Simulation summary

PBEsol run on wurtzite GeC(10-10) slab [P6_3mc, no. 186], H-capped slab of thickness 8.4 Å finished: calculated smallest direct gap = 2.635 eV
PBEsol run on β-Si3N4, neutral Si-site vacancy, calculated in a cell of 28 atoms (remark: doubtful: the moment doesn't fit the electron count, so bands are partly filled on this k-mesh) finished: total spin magnetic moment of the cell = 3.695 Bohr magnetons, max. atomic spin moment ms = 0.652 Bohr magnetons
PBE0@PBE run on Cd2SeTe(11-20) slab [P3m1, no. 156], t_film = 6.7 Å finished: calculated energy band gap = 3.1 eV
LDA run on NbSe2 [P63/mmc], sheet, 3 layers finished: N(E) within ~0.2 eV of EF = 0.903 states/eV per atom
r2SCAN run on WGeSi [I4mm, no. 107], In substitutional on Ge, 1 out of 9 finished: N(E) within ~0.4 eV of EF = 0.185 states/eV per atom
PBEsol run on D019 Ti3Sn [P63/mmc], (0001) surface, 7.0 Å film finished: mean NN distance = 2.834 angstrom, film thickness (nucleus to nucleus) = 5.184 angstrom, shortest interatomic distance = 2.814 angstrom
PBEsol run on Ti2TaMo3 [Cmmm], (010) surface, 9.2 Å film finished: N(E) within ~0.2 eV of EF = 1.057 states/eV per atom
PBE run on TiSnTe4(110) slab [Imma, no. 74], t_film = 8.5 Å finished: WF = 5.2 eV